Computed values

Si on Ga's site with added H near the interface of Si3N4 on the polar faces of GaN (depth 0.8 Å in the GaN, Ga-polar (0001) face against Si₃N₄, interface 1) was studied in HSE06 (remark: one site in one model; this method missed its lab check), where its A_iso(69Ga) of the atom with the highest spin population, q = +1 equals 3466.9 MHz. a single nitrogen vacancy near the interface of fully strained Al₀.₅Ga₀.₅N on (0001)-oriented GaN (6.0 Å into Al₀.₅Ga₀.₅N from interface 1, Ga-face GaN (0001) / Al₀.₅Ga₀.₅N, mixed 2 Al, 2 Ga coordination) was studied in HSE06 (remark: one site in one model; this method missed its lab check), where its A_iso(69Ga) of the atom with the highest spin population, q = 0 equals 1696.9 MHz. Within HSE06, the arsenic-vacancy–fluorine complex near the interface of Al₂O₃-capped cation-terminated In₀.₅Ga₀.₅As(001) (4.9 Å into the In₀.₅Ga₀.₅As from interface 1, its upper cation-terminated (001) face against Al₂O₃) (remark: one site in one model; this method missed its lab check) is found to have an A_iso(69Ga) of the atom with the highest spin population, q = +1 of 2236.0 MHz. Within HSE06, a V_As–2H complex near the Al₂O₃/Ga-terminated GaAs(001) interface (1.7 Å into the GaAs from interface 1, its upper cation-terminated (001) face against Al₂O₃) (remark: one site in one model; this method missed its lab check) is found to have an A_iso(69Ga) of the atom with the highest spin population, q = 0 of 573.0 MHz.